{"formula": "amorphous HfO2 with 6.7 OH per nm²", "case": "H2O adsorbed on a full inhibitor layer of trichloro(propyl)silane (bound by Si(nPr)Cl3 + H* → SiC3H7Cl2* + HCl; 2.5 per nm²), 1.19 nm² cell", "xc": "transition-state theory on ωB97M-V//r2SCAN+rVV10", "remark": "r2SCAN+rVV10 missed its lab check on layers' densities and losses; one patch of a glass that a learned potential made", "Arrhenius desorption activation energy of the intact molecule at 250 °C [eV]": 0.69, "decadic logarithm of the molecular desorption rate constant in s⁻¹ at 150 °C": 7.7, "decadic logarithm of the molecular desorption rate constant in s⁻¹ at 250 °C": 9.3, "decadic logarithm of the molecular desorption rate constant in s⁻¹ at 350 °C": 10.4, "decadic logarithm of the molecular desorption rate constant in s⁻¹ at 450 °C": 11.1}
{"formula": "amorphous InGaZnO4 (cooled at 270 K/ps)", "case": "Ga atom (bonded to 4 O; 3.65 Å from the defect) at an O vacancy holding one H (charge +1; as H on metal; the missing O was bonded to 1 In, 1 Ga and 2 Zn; nearest metals Ga at 1.9 Å, In at 2.2 Å, Zn at 2.3 Å, Zn at 2.5 Å and Zn at 3.6 Å)", "xc": "r2SCAN", "remark": "such values missed their lab check; a learned potential made the glass; includes a lasting rearrangement of the glass", "NQCC C_Q for Ga-71 [MHz]": -16.1, "EFG asymmetry parameter η": 0.76}
{"formula": "amorphous Si3N4 with 4.3 NH2 and 4.3 NH per nm²", "case": "reaction N-H* + Hf(MeCp)2Me(OMe) → N-Hf(MeCp)2Me* + MeOH (Hf(MeCp)2Me(OMe) = methoxo(methyl)bis(methylcyclopentadienyl)hafnium) at a full inhibitor layer of butanal (bound by butanal → C4H8O*; 0.9 per nm²), 1.16 nm² cell, gas at 10 Pa", "xc": "transition-state theory on ωB97M-V//r2SCAN+rVV10", "remark": "not checked against measurements; its edge-sharing tetrahedra may be unusually reactive; one patch of a glass that a learned potential made; the slab has a lower form; with estimated vibrations", "log10 k_fwd (k_fwd in s⁻¹, adsorbed reactant) at 250 °C": -0.5}
{"formula": "PF₂* on Si-terminated Mo₅Si₃(110)", "xc": "optB88-vdW//rev-vdW-DF2", "remark": "the same calculation in rev-vdW-DF2 missed its lab check", "energy of formation from HF(g), PH₃(g) and H₂(g) [eV]": -2.60}
{"formula": "cyclo[CH(O)CH₂CHCHCHCH]_ad + O_ad → cyclo[CCH₂CH(O)CHCHCH]_ad + OH_ad on the (110) surface of Mo", "xc": "RPBE//rev-vdW-DF2", "remark": "not checked against measurements", "Δ_rE for separately adsorbed species [eV]": 0.75}
{"formula": "O vacancy with 2 of its neighboring O swapped for 2 N, near the a-Al₂O₃/a-InGaZnO₄ interface", "case": "in the amorphous Al₂O₃, 1.2 Å away from interface 1", "xc": "HISS", "remark": "one site in one model; the defect moves or rebonds away from this site; includes a wider rearrangement of the stack; the same calculation in HSE06 missed its lab check", "E_t − E_v (+3/0), a-InGaZnO₄ [eV]": 2.12}
{"formula": "aqueous conversion of [Sb(C6H6O7)(OH)] (distorted seesaw, singlet, ligand bound by 1 alcohol O and 2 carboxyl O, protonated at carboxyl O ×2) to [Sb(C6H5O7)(H2O)] (seesaw, singlet, ligand bound by 1 alcohol O and 2 carboxyl O, protonated at carboxyl O)", "case": "balanced by liquid water; ligand, in any protonation state: citrate", "xc": "LC-ωPBE-D3(BJ)/SMD//B3LYP-D4 with no outer waters", "remark": "not checked against measurements", "standard Gibbs energy change at 25 °C [kJ/mol]": 7.2}
{"formula": "bare Ru(0001) slab", "case": "dicarbonyl(cyclopentadienyl)(ethyl)ruthenium adsorbed on a full inhibitor layer of bis(dimethylamino)dimethylsilane (bound by SiMe2(NMe2)2 → SiC6H17N2* + ½ H2; 1.9 per nm²), less one molecule per cell,, surface cell area 1.57 nm²", "xc": "transition-state theory on r2SCAN+rVV10", "remark": "not checked against measurements; with estimated vibrations", "Arrhenius desorption activation energy of the intact molecule at 250 °C [eV]": 2.54, "log10 of the pre-exponential factor for molecular desorption in s⁻¹ at 250 °C": 19.9, "decadic logarithm of the molecular desorption rate constant in s⁻¹ at 150 °C": -10.4, "decadic logarithm of the molecular desorption rate constant in s⁻¹ at 250 °C": -4.6, "decadic logarithm of the molecular desorption rate constant in s⁻¹ at 350 °C": -0.7}